Calculated properties

When BCl3 on H-covered Ru(0001) (θ_H = 1 ML, fcc hollows) (undissociated, 0.99 molecules/nm²) is calculated with r²SCAN+rVV10, the closest nonbonded contact between adsorbate Cl and surface Ru is 3.92 Å and the maximum adsorption-induced B–Cl bond length change is 0.001 Å.